First-principles data

| crystal | case | method | remark | result |
|---|---|---|---|---|
| amorphous In-Ga oxide (In:Ga = 1:1) | interstitial H (charge 0; as H on metal; nearest metals Ga at 1.9 Å, Ga at 2.5 Å, In at 2.7 Å, Ga at 2.7 Å and In at 2.7 Å) | LAK on r2SCAN geometries | not checked against measurements; a learned potential made the glass; this form is never the stable one in HSE06 | standard deviation of the complete electron paramagnetic resonance line shape from hyperfine coupling to indium, gallium and hydrogen nuclei 25.3 mT; rms width of the whole ESR spectrum from In, Ga and H hyperfine coupling with the dominant nucleus omitted 14.9 mT; normalized participation ratio of the spin density (~180-atom cell) 0.024 |
| BI adsorbed on the Mo (321) facet | - | rev-vdW-DF2 | some starts fell apart, so it may be short-lived | net Bader charge of the adsorbate -0.79 e; ΔWF on adsorption, 1.11 nm² per adsorbate -0.09 eV; highest harmonic vibrational frequency of the adsorbate 530 cm^-1 |
| a free-standing (001) film of 4 cation layers cut from antipolar orthorhombic (Pbca) ZrO2 | indexed on a 10.1 × 5.3 × 5.1 Å cell, bare | LDA on r2SCAN+rVV10 geometries | not checked against measurements; it may have no barrier to the lower form; only metastable | γ_surf (mean of both faces) 1.9 J/m2; energy difference E − Em (m: bulk monoclinic P21/c phase) 816.3 meV per cation; magnitude of the vacuum potential step across the slab 0.00 eV |
| OH-terminated amorphous SiO₂ (4.1 OH nm⁻²) | band of the O-H stretch of hydrogen-bonded OH bonded to Mo and Si (one mode per cell) at the reacting site before the step O-H* + O-MoCl4* → (O)2MoCl3* + HCl (earlier: MoCl5 binds at O-H and loses Cl as HCl), cell covering 1.5 square nanometres | rev-vdW-DF2 | one small patch, and a learned potential made the glass | average length of the stretching bonds 1.004 Å |